DFT results

LaYO2I2 (Imma) was studied in vdW-DF-cx, where its cell volume per atom equals 24.6 Å^3/atom.